Computed values

CaLi5 in No. 191
functional: LDA
remark: without LO-TO splitting
highest Γ-point phonon frequency: 408 cm⁻¹

In2AsSb in No. 115
functional: MACE-MPA-0 (machine-learned potential)
remark: without LO-TO splitting
highest Γ-point phonon frequency: 194 cm⁻¹